[ωB97X-D3(BJ)] transition state for gas-phase ligand exchange between SiH2ClCH3 and AlH3 to give SiH3Cl and AlH2(CH3), along the singlet reaction coordinate: bond-breaking Si···C distance = 2.13 Å, Si-C Mayer bond order (breaking bond) = 0.65, bond-breaking Al···H distance = 1.66 Å, Al-H Mayer bond order (breaking bond) = 0.46, length of the forming Si–H bond = 1.67 Å, Mayer bond order of the forming Si-H bond = 0.44
[LAK on r2SCAN geometries] amorphous In-Zn-O with In:Zn = 5:1, O atom (bonded to 3 In and 1 Zn; 2.83 Å from the defect) at an O vacancy with one H 2.8 Å away (charge -1; as H on metal; the missing O was bonded to 3 In; the metals nearest to the vacant site are In at 1.5 Å, In at 1.9 Å, In at 2.3 Å, In at 2.8 Å and In at 3.4 Å) (remark: such values missed their lab check; a learned potential made the glass; metals trap two of the electrons, and in HSE06 such forms are almost never as stable as charge +1): electric quadrupole coupling constant C_Q of the O-17 nucleus = -2.05 MHz
[PBEsol] (101) surface of α-cristobalite SiO2 with 4.9 Q³ silanols/nm², band of the rock of CH3 bonded to O (6 modes per cell) at the reacting site after the step O-H* + Si(nPr)(OMe)3 → O-Si(OMe)3* + C3H8, slab model with a cell area of 1.6 nm² (remark: such values missed their lab check in r2SCAN+rVV10; the product may have lower forms): ω_harm (intensity-weighted mean) = 1161 cm^-1
[ωB97M-V/SMD//B3LYP-D4] the aqueous cleavage of the Ti-O bond of Ti(OH)3-OTi(OH)3 (a cluster model of TiO2) by OH⁻, 2 further explicit waters, etchant at 1 mol/L, hydrolysis (remark: this method missed its lab check; includes the metal's uptake of water; the metal may hold too few waters; forms with a further bridge, which can be much lower, were left out): relative electronic energy of the pre-reactive complex (separated reactants set to zero) = -140.9 kJ mol⁻¹, ΔE‡ for Ti–O cleavage relative to separated reactants = -96.3 kJ mol⁻¹, product complex (PC) electronic energy relative to infinitely separated reactants = -107.6 kJ mol⁻¹
[r2SCAN+rVV10] Ge(100)(2×1) with 0.5 ML OH and 0.5 ML H paired on each dimer, with OH confined to one side of the row, surface O atom (bonded to H and Ge, and to Zn of the adsorbate; 0.1 Å below the adsorbate-free surface's top heavy atom) beside the adsorbed product of the step O-H* + ZnEt2 → O-ZnEt* + C2H6, θ = 0.78 nm⁻² (remark: the product may have lower forms): O–H bond length = 0.96 Å, O–Ge bond length = 1.84 Å, length of the O-Zn bond to the adsorbed species = 2.24 Å
[B3LYP-D4/C-PCM with no outer waters] [CoI2(H2O)4] dissolved in water, quartet state, octahedral geometry: d_min(Co–I) = 2.796 Å, greatest distance from Co to a bonded I atom = 2.859 Å, shortest Co–OH2 bond length = 2.127 Å, longest Co–water bond distance = 2.146 Å
[PBE0-D3(BJ)/SMD//B3LYP-D4] rupture of the Si–N linkage of Si(CH3)(OH)2-NHSiH3 (a molecular model of SiCN) on attack by HF together with H3PO4 in water, 1 M pre-complexed etchant, +3 explicit H2O, associative route (remark: this method missed its lab check; ωB97M-V's Si-N barriers are far below those from measured etch rates): Gibbs free energy of activation ΔG‡ at 25 °C for the greatest climb from the reactants or any previously reached minimum = 33.6 kJ mol⁻¹, log10 of the Eyring rate constant per bond (s⁻¹) at 25 °C and 1 M preassociated etchant = 6.9
[r2SCAN with half a core hole] amorphous In-Ga-Zn-O (In:Ga:Zn = 2:2:1), O atom (of a hydroxyl; neighbours Zn at 2.02 Å (which has 4 O), In at 2.12 Å (5 O); H at 0.978 Å; 0.98 Å from the defect) at interstitial H (charge +1; as a hydroxyl; nearest metals Zn at 2.4 Å, In at 2.4 Å, Zn at 2.6 Å, Ga at 2.7 Å and Zn at 2.9 Å), broadening of 1 eV, energy axis shifted so the ZnO peak matches experiment (remark: such values missed their lab check; a learned potential made the glass): oxygen K-edge XAS onset (0.25 Mb cross-section threshold) = 532.88 eV, spectral centroid Ec of the oxygen K-edge absorption in the range 528 to 548 eV = 539.79 eV, energy position of peak 1 of 2 in the O K-edge X-ray absorption near-edge structure = 539.2 eV, O K-edge photoabsorption peak location (no. 2 of 2) = 544.7 eV
[r2SCAN on r2SCAN+rVV10 geometries] bare monoclinic HfO2(001), intact adsorbed Mo(CO)6, coverage 0.95 per nm² (remark: the surface is metastable, as it has a lower form; a bond of the surface opens): vacuum level (VL) shift due to the adsorbate, referenced to the adsorbate-free surface = 0.44 eV
[transition-state theory on rev-vdW-DF2] single Mn adatom on monolayer h-BN under 1.5% of biaxial tension (remark: the same calculation in r2SCAN+rVV10 missed its lab check on barriers; a barrier under about 0.01 eV isn't resolved; a closer site of lower spin may have been missed; the prefactor is assumed, and may be tenfold off; only a scale, as the barrier is under 3 kT): Γ_hop per path in the easiest direction at 25 °C = 6e+12 s⁻¹, Γ_hop per path in the easiest direction at 100 °C = 7.5e+12 s⁻¹, Γ_hop per path in the easiest direction at 250 °C = 1.1e+13 s⁻¹, Γ_hop per path in the easiest direction at 400 °C = 1.4e+13 s⁻¹
[DD-r2SCAN] wurtzite aluminum nitride, substitutional Fe impurity at the Al site, spin magnetic moments of 4 and 5 μB in charge states +1 and 0, respectively (remark: such values missed their lab check): PL band width W(0 K) for electron capture by the +1 state = 0.54 eV
[DD-PBE0 on HSE06 geometries] HZO [Pc], substitutional N impurity at the O site paired with a substitutional Al impurity at the Zr site, polar orthorhombic phase, Hf and Zr in alternate (001) planes, charge -1, spin 1/2, on the O site with 1 Hf and 2 Zr at a mean 2.11 Å, about C1 symmetry, nucleus: Zr with 6 O at 2.02 to 2.35 Å and 1 N at 2.25 Å, 2.25 Å from the atom with the most spin (remark: the isotropic part lacks core polarization): axial hyperfine parameter b of ⁹¹Zr (defined by A∥ = a + 2b) = -0.75 MHz
[LAK on r2SCAN geometries] amorphous Ga-Zn-O with Ga:Zn = 1:2, O atom (bonded to 4 Zn; 3.72 Å from the defect) at interstitial H (charge -1; as a hydroxyl; nearest metals Zn at 2.4 Å, Zn at 2.4 Å, Ga at 2.5 Å, Zn at 2.9 Å and Zn at 3.1 Å) (remark: such values missed their lab check; a learned potential made the glass; metals trap two of the electrons, and in HSE06 such forms are almost never as stable as charge +1; includes a lasting rearrangement of the glass; the sign means little, as η is near 1): electric quadrupole coupling constant C_Q of the O-17 nucleus = -1.10 MHz
[PBEsol] cobalt [P63/mmc], suspended (0001)-oriented film, 0.79 nm in thickness,, slab of 4 atomic layers, ordered O adlayer (9.6 atoms/nm²) on the top surface, 300 K, transport along [1-100] (remark: not checked against measurements; for the clean film: a lower magnetic state may have been missed): ballistic conductance relative to the clean film along the same crystal direction = 0.866
[r2SCAN+rVV10 with PBEsol's Born charges and ε∞] rutile TiO2 with 1 Bi for Ti and 1 F for O in 16 formula units, lowest arrangement found, stress-free, space group Fmm2, the ideal rutile cell's axes a ≤ b, single domain at 0 K and fixed strain (remark: this method missed its lab check; the rutile cell can't hold a distortion that may lower it; a very soft mode makes the permittivity uncertain along one axis; functionals disagree on whether it's polar; the cell is polar, so this may be a frozen ferroelectric's response; undoped rutile TiO2 comes out much too soft): smallest eigenvalue of the static dielectric tensor = 39.8, median eigenvalue of the static permittivity tensor εs = 421, largest principal static dielectric constant = 475
[r2SCAN ΔSCF on r2SCAN+rVV10 geometries] hydroxylated α-Al2O3(0001), with 15.3 bridging OH per nm², Cl atom (in Cl2Si; bonded to Si; accepting an H bond from O; Cl-Si 2.23 Å) of the adsorbed product of the step O-H* + O-SiCl3* → (O)2SiCl2* + HCl (earlier: SiCl4 binds at O-H and loses Cl as HCl), coverage 0.73 per nm² (remark: its lab check passed, but had no case like this; the product may have lower forms): EB(Cl 2p3/2) (adsorbate-free surface E_vac = 0, calibrated to one experimental line) = 202.64 eV